When Nb2WCN2 (P3m1) (+1.6% uniaxial strain along [0001]) is calculated with GGA-PBE, the unit cell dimension a is 2.940 Å, the c lattice constant is 8.778 Å, the density ρ is 10.35 g/cc, the ⟨dNN⟩ is 2.215 Å, the shortest Nb–neighbor distance in the first coordination shell is 2.226 Å and the maximum first-shell bond length around niobium is 2.295 Å.